cubic antiperovskite Ca3SbN by DFT (r2SCAN) => highest polar longitudinal frequency 428 cm-1
BaS2O7 (space group P-1) by DFT (r2SCAN) => formation energy -1.9 eV/atom